Calculated properties

KGaOS (Cmcm) by r2SCAN+rVV10 => bulk elastic modulus 44 GPa
Cd2Si2SbAs3(100) surface (Pc) by HSE06, as a correction to r2SCAN+rVV10 => ionization energy (HSE06) 5.18 eV, E_vac − EC (HSE06) 3.78 eV